According to HSE06, the (101) Cu2BeSiTe4 surface in I-42m (terminated by a half layer of Be, with Te beneath, from the bulk band edges) has a conduction band minimum below the vacuum level of 4.4 eV.
According to HSE06, the (0001) Bi5Ga3Cl12 surface in R-3c (Bi-terminated, with 3 Cl beneath, from the bulk band edges) has a conduction band minimum below the vacuum level of 4.4 eV.
At the r2SCAN+U+rVV10 level, the (010) CoSb2S2O4F12 surface in P-1 (F-terminated, with F and S beneath, from the bulk band edges) shows a conduction band minimum below the vacuum level of 5.0 eV.
According to r²SCAN, the (11-1) face of potassium gadolinium tungstate (KGdW2O8) in C2/c (O-terminated, with K beneath, from the bulk band edges) has a conduction band minimum below the vacuum level of 3.8 eV.